Computed values

Within r2SCAN+rVV10, LiCuO$_2$ (Cmcm) is found to have a crystal density of 4.15 g/cm^3, an energy above the convex hull of competing phases of 105 meV atom⁻¹ and an E$_{coh}$ of 4.08 eV per atom.
BiMoF$_6$ (Fm$\bar{3}$m) was studied in r2SCAN, where its crystal density equals 4.35 g/cm^3, its energy above the convex hull of competing phases equals 71 meV atom⁻¹ and its E$_{coh}$ equals 4.18 eV per atom.